CuSbF6 (cuprous hexafluoroantimonate) in R-3, rhombohedral; HSE06; calculated least direct gap 0.74 eV; calculated band gap with spin-orbit coupling 0.72 eV; calculated least direct gap with spin-orbit coupling 0.72 eV
RbKMg2P2 in P4mm; r2SCAN+rVV10; calculated least direct gap 2.23 eV
C7H5MnNO5 in P21/c; HSE06; calculated least direct gap 3.31 eV
TlCeCuSe3 in Cmcm, orthorhombic; HSE06; calculated least direct gap 1.40 eV; calculated band gap with spin-orbit coupling 1.12 eV; calculated least direct gap with spin-orbit coupling 1.27 eV
CaBi2O6 in P-31m, trigonal; HSE06; calculated least direct gap 2.83 eV; calculated band gap with spin-orbit coupling 2.67 eV; calculated least direct gap with spin-orbit coupling 2.87 eV
Fr2RbIrF6 in Fm-3m, cubic; HSE06; calculated least direct gap 4.58 eV; calculated band gap with spin-orbit coupling 4.08 eV; calculated least direct gap with spin-orbit coupling 4.13 eV
Rb2LiNpS4 in P2/m, monoclinic; HSE06; calculated least direct gap 1.66 eV
CsRb2Pb2Br7 in C2/m, monoclinic; HSE06; calculated least direct gap 2.60 eV; calculated band gap with spin-orbit coupling 1.62 eV; calculated least direct gap with spin-orbit coupling 1.62 eV
Na2Li2ZnTeO6 in C2, monoclinic; r2SCAN; calculated least direct gap 3.35 eV; calculated band gap with spin-orbit coupling 3.25 eV
C4H5ON2Br in P-1, triclinic; HSE06; calculated least direct gap 5.05 eV; calculated band gap with spin-orbit coupling 5.05 eV
TlPuSiS4 in P-1; HSE06; calculated least direct gap 2.82 eV
Sr2RuO4 (SRO214) in I4_1/acd, tetragonal; HSE06; calculated least direct gap 1.11 eV
CdS in R3m; HSE06; calculated least direct gap 2.21 eV; calculated band gap with spin-orbit coupling 2.19 eV [lab value: CdS (greenockite, P63mc): band gap 2.4 eV; CdS (hexagonal, P63mc): band gap 2.42 eV]
RbScBr3 in P6_3/mmc, hexagonal; HSE06; calculated least direct gap 1.74 eV
2H-chromium disulfide in P6_3/mmc, hexagonal; HSE06; calculated least direct gap 1.08 eV
CsBaYCl6 in P-31c; r2SCAN+rVV10; calculated least direct gap 5.93 eV
wurtzite beryllium telluride in P6_3mc, hexagonal; HSE06; calculated least direct gap 3.53 eV; calculated band gap with spin-orbit coupling 2.59 eV; calculated least direct gap with spin-orbit coupling 3.21 eV [lab value: BeTe (F-43m): band gap 2.8 eV; BeTe (zinc blende, F-43m): smallest direct gap 4.1 eV (300 K, optical reflection)]
Fr3ScS3 in C2/m, monoclinic; r2SCAN+rVV10; calculated least direct gap 2.69 eV; calculated band gap with spin-orbit coupling 2.68 eV; calculated least direct gap with spin-orbit coupling 2.68 eV
ZnCoCl4 in C2221; HSE06; calculated least direct gap 4.63 eV
HgZnS2 in Pna2_1, orthorhombic; HSE06; calculated least direct gap 1.72 eV; calculated band gap with spin-orbit coupling 1.71 eV; calculated least direct gap with spin-orbit coupling 1.71 eV
CsCrP2TeS6 in C2, monoclinic; r2SCAN+rVV10; calculated least direct gap 1.83 eV; calculated band gap with spin-orbit coupling 1.81 eV
Li2SrPaF8 in I-4, tetragonal; r2SCAN; calculated least direct gap 1.02 eV; calculated band gap with spin-orbit coupling 0.88 eV
Cs3Nb2AsSe11 in Cc, monoclinic; HSE06; calculated least direct gap 2.05 eV; calculated band gap with spin-orbit coupling 1.92 eV
NaLiCu2I4 in I-42m, tetragonal; HSE06; calculated least direct gap 3.43 eV; calculated band gap with spin-orbit coupling 3.21 eV; calculated least direct gap with spin-orbit coupling 3.21 eV